Computed values

DFT (r2SCAN) run on aluminum gallium phosphide (AlGa5P6) (Cm, no. 8) finished: formation energy = -0.6 eV per atom